Simulation summary

LDA run on H₄Li₃NaSe₄ (space group P2, monoclinic) (remark: doubtful: it includes the strain energy of another functional's geometry) finished: formation energy per atom = -0.65 eV per atom
LDA run on Rh₄Si₃Sr (space group P4/mmm, tetragonal) finished: density of electronic states g(E) within roughly 0.4 eV on either side of the Fermi level = 0.370 states/eV per atom